wurtzite GaN, nearest-neighbor V_Ga–Mn_Ga pair, charge +1, spin 2, about C1 symmetry, nucleus: Ga with 4 N at 1.93 to 1.97 Å, 6.1 Å from the atom with the most spin by hybrid DFT (HSE06) (remark: a state with opposed spins is lower; the ground state is unsure) -> quadrupole coupling eQVzz/h of ⁶⁹Ga 14.8 MHz, field-gradient asymmetry η 0.16, net spin on the atom (in its Voronoi cell) -0.006 electrons, net s spin on the atom (in its PAW sphere) -0.005 electrons, net p spin on the atom (in its PAW sphere) -0.011 electrons, net d spin on the atom (in its PAW sphere) 0.008 electrons